Calculated properties

| formula | space group | theory | result |
|---|---|---|---|
| Ga₂Sr₂BaGe₂ | Immm, #71 | DFT (r2SCAN) | unscreened plasma energy of free electrons 2.34 eV; least unscreened plasma energy over polarisations 0.88 eV; lowest plasmon 0.67 eV; interband onset 0.75 eV; width of clear window above plasmon 0.08 eV; sunlight absorbed by an opaque piece 59 % |
| PtNi₃Y₂As₄ | P-4m2, #115 | DFT (r2SCAN) | unscreened plasma energy of free electrons 3.98 eV; least unscreened plasma energy over polarisations 3.41 eV; lowest plasmon 17.75 eV; sunlight absorbed by an opaque piece 44 %; daylight through a 10 nm film 27 %; width of hyperbolic range 0.00 eV |
| ZnCoTa₄ | P4/mcc, #124 | DFT (r2SCAN) | unscreened plasma energy of free electrons 3.30 eV; least unscreened plasma energy over polarisations 3.23 eV; lowest plasmon 19.65 eV; sunlight absorbed by an opaque piece 42 %; daylight through a 10 nm film 19 %; width of hyperbolic range 0.00 eV |
| Hf2V3Si4 | P21/c | DFT (r2SCAN) | unscreened plasma energy of free electrons 2.81 eV; least unscreened plasma energy over polarisations 2.60 eV; lowest plasmon 19.77 eV; sunlight absorbed by an opaque piece 46 %; daylight through a 10 nm film 27 %; width of hyperbolic range 0.00 eV |